Computed values

At the r2SCAN level, an O atom (bonded to 3 In and 1 Ga; 3.31 Å from the defect) at interstitial H (charge -1; as H on metal; nearest metals In at 1.8 Å, Ga at 2.1 Å, In at 2.3 Å, Ga at 3.3 Å and In at 3.4 Å) in amorphous In-Ga oxide (In:Ga = 1:1) (remark: such values missed their lab check; a learned potential made the glass; usually not the lowest form at this charge) shows a quadrupole coupling C_Q of ¹⁷O of 4.37 MHz and a field-gradient asymmetry η of 0.35.
At the r²SCAN+rVV10 level, Si2H6 adsorbed on Ge(100)-(2×1), with one H on each dimer atom (coverage 0.78 per nm², intact) shows a vacuum level shift on adsorption of 0.03 eV.